DFT results

Formula  Space group  Case  Method  Result
Fe2GaV  Fm-3m  -2.25% biaxial strain in the (001) plane, other dimensions held  PET-MAD-S 1.6 (machine-learned potential)  energy relative to the unstrained cell 21.82 meV/atom; mean in-plane stress, positive in tension -14.34 GPa
ScNiAs  F-43m  -1.5% biaxial strain in the (001) plane  PET-OMat-S (machine-learned potential)  energy relative to the unstrained cell 5.512 meV/atom; mean in-plane stress, positive in tension -3.650 GPa
CaLaPd2As2  P-3m1  +1.2% uniaxial strain along [11-20]  PET-OMat-S (machine-learned potential)  energy relative to the unstrained cell 0.820 meV/atom; uniaxial stress, positive in tension 0.981 GPa
cooperite (platinum(II) sulfide)  -  +2.25% shear strain between [110] and [001]  PET-MAD-S 1.6 (machine-learned potential)  energy relative to the unstrained cell 0.721 meV/atom; shear stress 0.559 GPa
Ag2ZnPbS4  I-4  -1.5% biaxial strain in the (001) plane, other dimensions held  PET-OMat-S (machine-learned potential)  energy relative to the unstrained cell 4.072 meV/atom; mean in-plane stress, positive in tension -1.851 GPa
AlB5P5As  Pm  +2% uniaxial strain along [010]  PET-OMat-S (machine-learned potential)  energy relative to the unstrained cell 3.443 meV/atom; uniaxial stress, positive in tension 4.141 GPa
chalcopyrite ZnGeP2  I-42d  +3.6% biaxial strain in the (001) plane, other dimensions held  DFT-r2SCAN  energy relative to the unstrained cell 28.04 meV/atom; mean in-plane stress, positive in tension 5.866 GPa
Zn4SeS2Te  I-4  -2% biaxial strain in the (100) plane  PET-MAD-S 1.6 (machine-learned potential)  energy relative to the unstrained cell 4.357 meV/atom; mean in-plane stress, positive in tension -1.645 GPa